First-principles data

trigonal Si2S3 in P-31m | r²SCAN | net magnetic moment: 0.00 μB per atom
Hg3SiSe2F6 in P-3m1 | GW (G0W0 from r²SCAN) | calculated band gap: 5.06 eV
hexagonal KNbTeS in P6_3mc | r²SCAN | net magnetic moment: 0.00 μB per atom
rhombohedral KTi3Bi3Te in R-3m | r²SCAN | volume: 26.9 Å³ per atom